Calculated properties

According to r²SCAN+U, monoclinic NiAsO₃ [P2₁/c] has a magnetic moment of 0.00 μB/atom.
At the r²SCAN+U level, NaCrSi2O6 [C2/c] (remark: the magnetic order is undecided) shows a magnetic moment of 0.30 μB/atom.